Task: estimate the DFT (r2SCAN) result for a Zn atom (neighbours O at 1.93, 1.97 and 2.01 Å; nearest metal Zn at 2.93 Å; 1.97 Å from the defect) at an O vacancy (charge +1; the missing O was bonded to 2 Ga and 1 Zn; nearest metals Ga at 1.6 Å, Zn at 2.0 Å, Ga at 2.9 Å, Zn at 3.0 Å and Ga at 3.4 Å) in amorphous Ga-Zn mixed oxide with a molar Ga-to-Zn ratio of 1:5 (remark: not checked against measurements; a learned potential made the glass; the isotropic part lacks core polarization; this form is never the stable one in HSE06).
Answer: isotropic ⁶⁷Zn hyperfine coupling 47.5 MHz, principal ⁶⁷Zn hyperfine value (smallest in size) 41.0 MHz, principal ⁶⁷Zn hyperfine value (middle in size) 42.5 MHz and principal ⁶⁷Zn hyperfine value (largest in size) 59.0 MHz

Task: estimate the r2SCAN on r2SCAN+rVV10 geometries result for a Cl atom (bonded to Zr; accepting 2 H bonds from O) of intact adsorbed ZrCl4 on OH-terminated amorphous HfO2 (6.7 OH nm⁻²) (adsorbate coverage of 0.84 per nm²) (remark: one small patch, and a learned potential made the glass; a bond of the surface opens).
Answer: Bader charge of Cl (ground state) -0.68 e, Bader charge of Cl (with the core hole, counting its charge) 0.04 e and adsorbate's gain of Bader electrons with the core hole (which overstates the charge transfer) 0.20